Computed values

r2SCAN gives orthorhombic CrZr7 (space group Cmmm, orthorhombic) a density of 6.603 g/cm³, a mean distance to the nearest neighbour of 2.913 Å, a lattice constant a of 7.416 Å, a lattice constant b of 14.02 Å, a lattice constant c of 3.340 Å and a mean distance from the Zr site to its first shell of neighbours of 3.274 Å.
r2SCAN predicts that Mg4Bi2AsPO12 (space group Amm2) has a density of 5.324 g/cm³, a mean distance to the nearest neighbour of 1.823 Å, a lattice constant a of 5.343 Å, a lattice constant b of 7.854 Å, a lattice constant c of 12.09 Å and a mean distance from P to its 4 nearest neighbours of 1.544 Å.
r2SCAN gives rhombohedral Al9Y2Ca (space group R-3m, rhombohedral) a density of 3.221 g/cm³, a mean distance to the nearest neighbour of 2.833 Å, a lattice constant a of 5.601 Å, a lattice constant c of 26.23 Å and a mean distance from the Ca site to its 20 nearest neighbours of 3.485 Å.
PBEsol predicts that LaIr2 (space group Fd-3m) has a density of 15.60 g/cm³, a mean distance to the nearest neighbour of 2.856 Å, a lattice constant a of 7.638 Å and a mean distance from the La site to its 16 nearest neighbours of 3.202 Å. In experiments on LaIr2 (Fd-3m), a = 7.686 Å (C15 Cu2Mg type).
r²SCAN+rVV10 gives trigonal NbPt3Se2Te6 (space group P3m1, trigonal) a density of 8.908 g/cm³, a mean distance to the nearest neighbour of 2.695 Å, a lattice constant a of 3.753 Å, a lattice constant c of 24.47 Å and a mean distance from the Nb site to its 6 nearest neighbours of 2.804 Å.
r2SCAN predicts that monoclinic In3BAs3Sb (space group Pm, monoclinic) has a density of 5.598 g/cm³, a mean distance to the nearest neighbour of 2.407 Å, a lattice constant a of 7.286 Å, a lattice constant b of 4.138 Å, a lattice constant c of 7.349 Å and a β of the conventional cell of 110.1 °.
r2SCAN predicts that triclinic AlCuAgTe3 (space group P1, triclinic) has a density of 5.625 g/cm³, a mean distance to the nearest neighbour of 2.599 Å, a lattice constant a of 4.194 Å, a lattice constant b of 6.289 Å, a lattice constant c of 7.516 Å and a mean distance from the Cu site to its 4 nearest neighbours of 2.557 Å.
r2SCAN gives orthorhombic HfLa2N (space group Immm, orthorhombic) a density of 7.511 g/cm³, a mean distance to the nearest neighbour of 2.379 Å, a lattice constant a of 3.764 Å, a lattice constant b of 4.350 Å, a lattice constant c of 12.70 Å and a mean distance from the La site to its 2 nearest neighbours of 2.582 Å.
HSE06 gives orthorhombic ZnMg2O3 (space group Immm, orthorhombic) a density of 4.247 g/cm³, a mean distance to the nearest neighbour of 1.922 Å, a lattice constant a of 2.922 Å, a lattice constant b of 3.548 Å, a lattice constant c of 12.22 Å and a mean distance from the Mg site to its 7 nearest neighbours of 2.311 Å.
HSE06 predicts that rhombohedral Zn2HgMg2S5 (space group R3m, rhombohedral) has a density of 4.043 g/cm³, a mean distance to the nearest neighbour of 2.407 Å, a lattice constant a of 3.965 Å, a lattice constant c of 48.90 Å and a mean distance from the S site to its 4 nearest neighbours of 2.436 Å.
HSE06 gives monoclinic AuRbO2 (space group C2/m, monoclinic) a density of 6.947 g/cm³, a mean distance to the nearest neighbour of 2.229 Å, a lattice constant a of 8.167 Å, a lattice constant b of 3.087 Å, a lattice constant c of 7.112 Å and a β of the conventional cell of 123.0 °. When AuRbO2 (KCuO2 type, Cmcm) is measured, the density is 6.2 g/cm³ (X-ray diffraction).
r2SCAN predicts that tetragonal PdHf2Sb3 (space group P-4m2, tetragonal) has a density of 10.37 g/cm³, a mean distance to the nearest neighbour of 2.900 Å, a lattice constant a of 3.939 Å, a lattice constant c of 8.557 Å and a mean distance from the Pd site to its 8 nearest neighbours of 2.885 Å.
r2SCAN predicts that monoclinic LuYF2Cl4 (space group C2, monoclinic) has a density of 4.599 g/cm³, a mean distance to the nearest neighbour of 2.441 Å, a lattice constant a of 8.806 Å, a lattice constant b of 5.738 Å, a lattice constant c of 6.730 Å and a β of the conventional cell of 109.6 °.
HSE06 gives monoclinic Ag2CuRbTeSe (space group Cm, monoclinic) a density of 4.609 g/cm³, a mean distance to the nearest neighbour of 2.623 Å, a lattice constant a of 9.811 Å, a lattice constant b of 6.026 Å, a lattice constant c of 6.967 Å and a β of the conventional cell of 91.68 °.
r2SCAN gives tetragonal Zn3Ti (space group P4/mmm, tetragonal) a density of 6.978 g/cm³, a mean distance to the nearest neighbour of 2.665 Å, a lattice constant a of 2.844 Å, a lattice constant c of 7.180 Å and a mean distance from the Ti site to its 12 nearest neighbours of 2.787 Å.
r2SCAN predicts that La2ZnGa (space group Pmm2) has a density of 6.639 g/cm³, a mean distance to the nearest neighbour of 3.165 Å, a lattice constant a of 3.826 Å, a lattice constant b of 5.018 Å, a lattice constant c of 5.379 Å and a mean distance from the Ga site to its 12 nearest neighbours of 3.335 Å.